r2SCAN+rVV10 predicts that (C4H4N2)(C2Br4) (space group P-1) has a theoretical density of 2.72 g/cc, a formation energy ΔE_cp relative to the most competing phases of 388 meV per atom and a cohesive energy per atom of 4.29 eV/atom.
r2SCAN predicts that neptunium palladium germanide (NpPd2Ge2) (space group P4/nmm) has a theoretical density of 10.53 g/cc and a cohesive energy per atom of 4.73 eV/atom.